PBE predicts that Sc substituting for Hf in CaHfAs2 [R-3m] (under -0.5% of biaxial strain in the (0001) plane ({111} on the underlying cubic axes), 1 in 7) has an average DOS within approximately ±0.4 eV of the Fermi level of 0.175 states/eV per atom. GFN1-xTB (tight binding) gives LiTi3S6 [No. 164] an average DOS within approximately ±0.4 eV of the Fermi level of 0.758 states/eV per atom. PBE gives RuCo2NiSi8 [No. 123] an average DOS within approximately ±0.4 eV of the Fermi level of 0.365 states/eV per atom. PBEsol+SOC predicts that Pb at the Na position (Pb_Na) in NaCu2 [No. 227] (1/8 substitution) has an average DOS within approximately ±0.4 eV of the Fermi level of 0.313 states/eV per atom. LDA gives Br at the S position (Br_S) in orthorhombic palladium disulfide (1/16 substitution) an average DOS within approximately ±0.4 eV of the Fermi level of 0.287 states/eV per atom. LDA predicts that Se at the C position (Se_C) in α-tungsten carbide (-3% (0001) epitaxial strain, dopant fraction 1/18) has an average DOS within approximately ±0.4 eV of the Fermi level of 0.116 states/eV per atom. rev-vdW-DF2 gives Co at the Cu position (Co_Cu) in copper iron selenide [No. 129] (Co doping level: 25%) an average DOS within approximately ±0.4 eV of the Fermi level of 0.892 states/eV per atom, a spin polarization P close to the Fermi level of -16.83 %, a total magnetization of the cell of 3.046 μB and a maximum spin magnetic moment on a single atom of 1.676 μB. LDA predicts that a neutral Hf vacancy (site 3 of 3) in HfZrN2 [Pm] (24-atom cell) has an average DOS within approximately ±0.4 eV of the Fermi level of 0.261 states/eV per atom. PBEsol predicts that tungsten phosphide(10-10) surface [No. 186] (5.2 Å thick film) has an average DOS within approximately ±0.4 eV of the Fermi level of 0.577 states/eV per atom. LDA gives ZrAlB4 [No. 47] an average DOS within approximately ±0.4 eV of the Fermi level of 0.168 states/eV per atom. GFN1-xTB (tight binding) gives Si2CGe [Pmn21] an average DOS within approximately ±0.4 eV of the Fermi level of 0.151 states/eV per atom. PBE+rVV10L gives Zr at the Hf position (Zr_Hf) in HfTiSi2 [No. 31] (Zr doping level: 12.5%) an average DOS within approximately ±0.4 eV of the Fermi level of 0.360 states/eV per atom. optB88-vdW gives Bi substituting for Mo in Mg2MoN2Cl [P-6m2] (1 in 4) an average DOS within approximately ±0.4 eV of the Fermi level of 0.217 states/eV per atom. vdW-DF2 predicts that Ge substituting for C in Ti2CN [P4/mmm] (1 in 8) has an average DOS within approximately ±0.4 eV of the Fermi level of 0.352 states/eV per atom. r2SCAN gives BaAu2 [P6/mmm] an average DOS within approximately ±0.4 eV of the Fermi level of 0.323 states/eV per atom. WC predicts that Ti3Ge2Si4 [No. 21] has an average DOS within approximately ±0.4 eV of the Fermi level of 0.442 states/eV per atom. PBE predicts that the neutral Sr vacancy (V_Sr) in SrAlSi [No. 187] (simulation box of 24 atoms) has an average DOS within approximately ±0.4 eV of the Fermi level of 0.359 states/eV per atom. LDA gives AuCu2Sn3 [No. 12] an average DOS within approximately ±0.4 eV of the Fermi level of 0.343 states/eV per atom. GFN1-xTB (tight binding) gives a neutral lattice vacancy (V_Ge) (site 1 of 2) in R8 germanium (simulation box of 32 atoms) an average DOS within approximately ±0.4 eV of the Fermi level of 0.308 states/eV per atom. PBE predicts that O at the N position (O_N) (site 2 of 6) in TaWN2 [No. 25] (O doping level: 8.33%) has an average DOS within approximately ±0.4 eV of the Fermi level of 0.414 states/eV per atom. RPBE predicts that Al at the Si position (Al_Si) (site 3 of 3) in Sn2Ge3Si3 [No. 156] (Al doping level: 16.7%) has an average DOS within approximately ±0.4 eV of the Fermi level of 0.115 states/eV per atom. r2SCAN predicts that Zn at the Ga position (Zn_Ga) in Li2AuGa [No. 216] (1/8 substitution) has an average DOS within approximately ±0.4 eV of the Fermi level of 0.285 states/eV per atom. LDA gives neutral N at an interstitial site (N_i) in LaGa2 [No. 191] (simulation box of 24 atoms) an average DOS within approximately ±0.4 eV of the Fermi level of 0.438 states/eV per atom. r2SCAN predicts that neutral B at an interstitial site (B_i) in B1 zirconium mononitride (simulation box of 32 atoms) has an average DOS within approximately ±0.4 eV of the Fermi level of 0.279 states/eV per atom. PBEsol predicts that TaTi3Ge2Si6 [C2] has an average DOS within approximately ±0.4 eV of the Fermi level of 0.299 states/eV per atom. r2SCAN predicts that Al at the Hg position (Al_Hg) in LiAc4HgGe2 [No. 166] (1/4 substitution) (remark: doubtful: the cells may differ in a second way, such as a distortion that only some of them made, so their differences needn't come from the stated change) has an average DOS within approximately ±0.4 eV of the Fermi level of 0.640 states/eV per atom. PBE gives Fe2Co3 [No. 139] an average DOS within approximately ±0.4 eV of the Fermi level of 0.783 states/eV per atom, a spin polarization P close to the Fermi level of -59.83 % and a maximum spin magnetic moment on a single atom of 2.716 μB. PBE+D3(BJ) gives As at the Se position (As_Se) (next to 3 Mo) in TiMoSe4 [No. 187] (As doping level: 6.25%) an average DOS within approximately ±0.4 eV of the Fermi level of 0.453 states/eV per atom. PBE gives Y at the Ca position (Y_Ca) (5-fold site) in Ca4AlBi [No. 99] (1/16 substitution) (remark: doubtful) an average DOS within approximately ±0.4 eV of the Fermi level of 0.780 states/eV per atom. r2SCAN gives TiNbRu4Al2 [R-3m] (remark: doubtful) an average DOS within approximately ±0.4 eV of the Fermi level of 0.436 states/eV per atom. LDA gives InSbTe3 [P-1] (remark: doubtful) an average DOS within approximately ±0.4 eV of the Fermi level of 0.290 states/eV per atom. LDA predicts that LaY3Se4 [No. 221] has an average DOS within approximately ±0.4 eV of the Fermi level of 0.496 states/eV per atom.